Calculated properties

amorphous indium zinc oxide with an atomic In:Zn ratio of 1:3, O atom (of a hydroxyl; neighbours Zn at 2.00 Å (which has 4 O), Zn at 2.01 Å (4 O), In at 2.24 Å (3 O); H at 1.006 Å; 1.01 Å from the defect) at interstitial H (charge -1; as a hydroxyl; nearest metals Zn at 2.3 Å, Zn at 2.4 Å, Zn at 2.4 Å, In at 2.7 Å and Zn at 2.8 Å) / LAK on r²SCAN geometries (remark: such values missed their lab check; a learned potential made the glass; it may ionize in a larger cell; metals trap two of the electrons, and in HSE06 such forms are almost never as stable as charge +1; includes a lasting rearrangement of the glass) / oxygen-17 quadrupolar coupling C_Q -3.96 MHz / quadrupolar asymmetry 0.46
amorphous indium zinc oxide with an atomic In:Zn ratio of 5:1, O atom (bonded to 2 In and 2 Zn; 2.60 Å from the defect) at interstitial H (charge -1; as H on metal; nearest metals Zn at 1.7 Å, In at 2.0 Å, Zn at 2.5 Å, Zn at 3.2 Å and In at 3.3 Å) / LAK on r²SCAN geometries (remark: such values missed their lab check; a learned potential made the glass; usually not the lowest form at this charge) / oxygen-17 quadrupolar coupling C_Q -1.38 MHz
Ga₂O₃ with an amorphous structure, O atom (bonded to 3 Ga; 2.73 Å from the defect) at interstitial H (charge +1; as a hydroxyl; nearest metals Ga at 2.4 Å, Ga at 2.4 Å, Ga at 2.5 Å, Ga at 2.5 Å and Ga at 2.6 Å) / r²SCAN (remark: such values missed their lab check; a learned potential made the glass) / oxygen-17 quadrupolar coupling C_Q 5.34 MHz / quadrupolar asymmetry 0.64
amorphous In-Ga-Zn oxide (In:Ga:Zn = 1:4:1), O atom (bonded to 1 In and 2 Ga; 2.58 Å from the defect) at interstitial H (charge -1; as a hydroxyl; nearest metals In at 2.4 Å, Ga at 2.5 Å, Ga at 2.7 Å, In at 2.8 Å and In at 2.8 Å) / HSE06 on r²SCAN geometries (remark: such values missed their lab check; a learned potential made the glass; metals trap two of the electrons, and in HSE06 such forms are almost never as stable as charge +1; includes a lasting rearrangement of the glass) / oxygen-17 quadrupolar coupling C_Q 5.64 MHz
low-density a-InGaZnO₄ model with ρ = 5.53 g·cm⁻³, O atom (bonded to 1 In, 2 Ga and 1 Zn; 2.90 Å from the defect) at interstitial H (charge +1; as a hydroxyl; nearest metals Ga at 2.3 Å, Zn at 2.4 Å, Zn at 2.5 Å, Zn at 2.5 Å and Ga at 2.9 Å) / r²SCAN (remark: such values missed their lab check; a learned potential made the glass) / oxygen-17 quadrupolar coupling C_Q -2.20 MHz / quadrupolar asymmetry 0.50
In-Ga-Zn oxide (amorphous, 1:3:6 metal atomic ratio), O atom (neighbours Zn at 1.90 Å (which has 4 O), Zn at 1.93 Å (4 O), Zn at 2.06 Å (4 O), Ga at 2.06 Å (5 O); 3.17 Å from the defect) at interstitial H (charge -1; as H on metal; nearest metals Zn at 1.7 Å, Zn at 1.9 Å, Zn at 2.0 Å, Zn at 3.1 Å and Zn at 3.4 Å) / LAK on r²SCAN geometries (remark: such values missed their lab check; a learned potential made the glass; usually not the lowest form at this charge; includes a lasting rearrangement of the glass) / oxygen-17 quadrupolar coupling C_Q 2.94 MHz / quadrupolar asymmetry 0.68
In-Ga-Zn oxide (amorphous, 5:1:6 metal atomic ratio), O atom (bonded to 2 Ga and 1 Zn; 1.93 Å from the defect) at interstitial H (charge -1; as a hydroxyl; nearest metals Zn at 2.6 Å, In at 2.7 Å, Ga at 2.8 Å, In at 2.9 Å and In at 2.9 Å) / r²SCAN (remark: such values missed their lab check; a learned potential made the glass; it may ionize in a larger cell; metals trap two of the electrons, and in HSE06 such forms are almost never as stable as charge +1) / oxygen-17 quadrupolar coupling C_Q 4.82 MHz / quadrupolar asymmetry 0.81
amorphous indium zinc oxide with an atomic In:Zn ratio of 1:1, O atom (bonded to 4 In; to 3 In without the defect; 3.46 Å from the defect) at interstitial H (charge +1; as a hydroxyl; nearest metals Zn at 2.5 Å, Zn at 2.6 Å, Zn at 2.6 Å, In at 2.6 Å and In at 2.8 Å) / LAK on r²SCAN geometries (remark: such values missed their lab check; a learned potential made the glass) / oxygen-17 quadrupolar coupling C_Q -2.37 MHz
amorphous indium gallium oxide with an atomic In:Ga ratio of 1:5, O atom (bonded to 1 In and 2 Ga; 2.37 Å from the defect) at an O vacancy (charge +2; the missing O was bonded to 3 Ga; nearest metals Ga at 1.6 Å, Ga at 2.4 Å, Ga at 3.1 Å, In at 3.3 Å and Ga at 3.6 Å) / r²SCAN (remark: such values missed their lab check; a learned potential made the glass; includes a lasting rearrangement of the glass) / oxygen-17 quadrupolar coupling C_Q -4.40 MHz / quadrupolar asymmetry 0.45
In-Ga-Zn oxide (amorphous, 1:1:2 metal atomic ratio), O atom (bonded to 2 In and 2 Zn; 3.54 Å from the defect) at an O vacancy (charge +2; the missing O was bonded to 4 In; nearest metals In at 2.3 Å, In at 2.4 Å, In at 2.4 Å, Zn at 2.8 Å and In at 3.3 Å) / r²SCAN (remark: such values missed their lab check; a learned potential made the glass; includes a lasting rearrangement of the glass) / oxygen-17 quadrupolar coupling C_Q 1.81 MHz / quadrupolar asymmetry 0.26
amorphous In-Ga-Zn oxide (In:Ga:Zn = 2:1:3), O atom (bonded to 2 In and 2 Zn at 1.94 to 2.24 Å), defect-free, quenched sample 4 / r²SCAN with semicore states (remark: such values missed their lab check; a learned potential made the glass) / oxygen-17 quadrupolar coupling C_Q 2.24 MHz
In-Ga-Zn oxide (amorphous, 1:2:1 metal atomic ratio), O atom (neighbours Ga at 1.95 Å (which has 4 O), Ga at 1.95 Å (4 O), In at 2.25 Å (5 O), Zn at 2.32 Å (4 O); 1.58 Å from the defect) at an O vacancy (charge +2; the missing O was bonded to 1 In, 1 Ga and 1 Zn; nearest metals Ga at 1.9 Å, Zn at 2.1 Å, In at 3.0 Å, In at 3.1 Å and In at 3.4 Å) / LAK on r²SCAN geometries (remark: such values missed their lab check; a learned potential made the glass; the structure isn't a minimum in HSE06; includes a lasting rearrangement of the glass; the sign means little, as η is near 1) / oxygen-17 quadrupolar coupling C_Q 3.23 MHz / quadrupolar asymmetry 0.97
amorphous gallium zinc oxide with an atomic Ga:Zn ratio of 1:5, O atom (bonded to 4 Zn at 1.83 to 2.02 Å), no defects, quench #7 / r²SCAN with semicore states (remark: such values missed their lab check; a learned potential made the glass; the sign means little, as η is near 1) / oxygen-17 quadrupolar coupling C_Q 1.63 MHz
amorphous indium gallium oxide with an atomic In:Ga ratio of 2:1, O atom (neighbours Ga at 1.90 Å (which has 3 O), In at 2.19 Å (6 O), In at 2.30 Å (6 O), In at 2.34 Å (5 O); 2.59 Å from the defect) at an O vacancy holding one H (charge +1; as H on metal; the missing O was bonded to 2 In and 1 Ga; nearest metals Ga at 1.9 Å, In at 2.1 Å, In at 2.2 Å, In at 3.4 Å and In at 3.6 Å) / HSE06 on r²SCAN geometries (remark: such values missed their lab check; a learned potential made the glass) / oxygen-17 quadrupolar coupling C_Q -2.24 MHz / quadrupolar asymmetry 0.56
In-Ga-Zn oxide (amorphous, 3:2:1 metal atomic ratio), O atom (bonded to 3 In and 1 Zn; 2.95 Å from the defect) at an O vacancy (charge +2; the missing O was bonded to 1 In and 2 Ga; nearest metals Ga at 1.7 Å, In at 2.4 Å, Ga at 2.9 Å, Ga at 3.0 Å and In at 3.4 Å) / HSE06 on r²SCAN geometries (remark: such values missed their lab check; a learned potential made the glass; includes a lasting rearrangement of the glass) / oxygen-17 quadrupolar coupling C_Q -2.08 MHz
amorphous gallium zinc oxide with an atomic Ga:Zn ratio of 1:1, O atom (bonded to 1 Ga and 2 Zn; 3.76 Å from the defect) at interstitial H (charge +1; as a hydroxyl; nearest metals Ga at 2.4 Å, Zn at 2.5 Å, Ga at 2.6 Å, Zn at 3.1 Å and Zn at 3.1 Å) / r²SCAN (remark: such values missed their lab check; a learned potential made the glass; includes a lasting rearrangement of the glass) / oxygen-17 quadrupolar coupling C_Q 5.15 MHz / quadrupolar asymmetry 0.63